m-hafnia, N_{O}-Zr_{Hf} pair, charge +2, spin 1/2, on the O site with 3 Hf at a mean 2.08 Å, about C1 symmetry, nucleus: Hf with 7 O at 2.03 to 2.26 Å, 3.1 Å from the atom with the most spin
functional: PBEsol on HSE06 geometries
local spin population from Voronoi analysis: 0.012 electrons

HZO (HfZrO4) in Pc, no. 7, C_{O}-Sc_{Hf} pair, polar orthorhombic phase, Hf and Zr in alternate (001) planes, charge +2, spin 1/2, on the O site with 1 Hf and 2 Zr at a mean 2.11 Å, about C1 symmetry, nucleus: Hf with 7 O at 2.02 to 2.30 Å and 1 C at 2.66 Å, 2.66 Å from the atom with the most spin
functional: PBEsol on HSE06 geometries
local spin population from Voronoi analysis: 0.001 electrons

diamond cubic silicon, Bi_{Si}, charge 0, spin 1/2, about Td symmetry, nucleus: Si with 4 Si at 2.36 Å, 6.67 Å from the atom with the most spin, mean of 4 alike
functional: HSE06
remark: the cell is far too small for this state
local spin population from Voronoi analysis: 0.004 electrons
atomic s spin population ρs (PAW sphere): 0.001 electrons

4H-silicon carbide, Pt_{i}, 4H polytype, charge -1, spin 1/2, about C1 symmetry, nucleus: Si with 4 C at 1.79 to 1.90 Å, 2.75 Å from the atom with the most spin
functional: r²SCAN on HSE06 geometries
local spin population from Voronoi analysis: 0.041 electrons

alpha-gallium(III) nitride, Li_{Ga}-Mn_{Ga} pair, charge 0, spin 1, about Cs symmetry, nucleus: Mn with 4 N at 1.71 to 1.84 Å, part of the defect and with the most spin
functional: HSE06
local spin population from Voronoi analysis: 2.192 electrons
atomic s spin population ρs (PAW sphere): 0.015 electrons
Np↑ − Np↓ in the atom's PAW sphere: -0.003 electrons
d-orbital spin population in the atom's PAW sphere: 2.150 electrons

hexagonal La2O3 in P-3m1, F on O's site next to Hf on La's site, charge -1, spin 1/2, on the O site with 6 La at a mean 2.73 Å, about C1 symmetry, nucleus: La with 7 O at 2.32 to 2.79 Å, 6.68 Å from the atom with the most spin
functional: PBEsol on HSE06 geometries
remark: the cell is far too small for this state
local spin population from Voronoi analysis: 0.006 electrons

diamond-cubic germanium, In_{Ge}-Va_{Ge} pair, at the measured lattice, charge 0, spin 1/2, about C2h symmetry, nucleus: Ge with 4 Ge at 2.45 to 2.49 Å, 2.49 Å from the atom with the most spin, mean of 2 alike
functional: PBEsol on HSE06 geometries
remark: probably depends on the cell's size; sensitive to the k-mesh
local spin population from Voronoi analysis: 0.007 electrons

baddeleyite (zirconium dioxide), Si_{Zr}-O_{i} pair, charge -1, spin 1/2, about C1 symmetry, nucleus: Si with 4 O at 1.63 to 1.65 Å, part of the defect, 1.63 Å from the atom with the most spin
functional: PBEsol on HSE06 geometries
remark: this charge is never the stable one
local spin population from Voronoi analysis: 0.015 electrons

bixbyite yttria, Hf_{Y}-Va_{Y} pair, charge -1, spin 1/2, on the Y site with 6 O at a mean 2.28 Å and the Y site with 6 O at a mean 2.28 Å, about C1 symmetry, nucleus: Y with 6 O at 2.11 to 2.40 Å, 2.4 Å from the atom with the most spin
functional: PBEsol on HSE06 geometries
remark: this charge is never the stable one
local spin population from Voronoi analysis: -0.006 electrons